First-principles data

Formula, Symmetry, Method, Result
orthorhombic Li2AgI3 (lithium silver iodide), #36, r2SCAN+rVV10, mean atomic volume 32.7 A^3/atom
tetragonal LiZnGa3As4 (lithium zinc gallium arsenide), #111, HSEsol, calculated E_gap 1.12 eV